Calculated properties

## Gd2BiO2 (I4/mmm), -2% biaxial strain in the (001) plane
BLYP+U results
magnetic moment: 2.80 μB per atom